Simulation summary

Formula; System; Functional; Remark; F vibrational frequency (lowest of three modes, frozen lattice) [cm⁻¹]; F local vibrational mode (LVM) frequency, middle of three, host frozen [cm⁻¹]; Highest of the three vibrational frequencies of F (host atoms fixed) [cm⁻¹]
interstitial fluorine just below the Co/Si-terminated (110) surface of CoSi₂; least tightly bound of 4 adsorbed F per cell (4.9 per nm²), incorporated at its most favorable site 2.15 to 4.3 Å into the slab, with the others kept on the surface; rev-vdW-DF2; metastable, as a structure with another adatom moved lies lower; 131; 281; 341